According to HISS, Ag2SnGeSi2P6 (space group #1) (P1 order with 43% unlike pairs) (remark: doubtful: it includes the strain energy of another functional's geometry) has an energy relative to the P1 order with 71% unlike pairs of -3.333 meV/atom. According to HSE06, GaAlSTeSe (space group P1) (P1 order with 36% unlike pairs) has an energy relative to the P1 order with 71% unlike pairs of 0.076 meV/atom.